Q: What does DFT-r2SCAN give for SrNi4Si in Cmcm?
A: The mass density is 6.49 g/cm3, the energy relative to competing phases is 103 meV/atom, the energy of cohesion is 4.41 eV per atom and the Fermi-level density of states is 0.65 per eV per atom.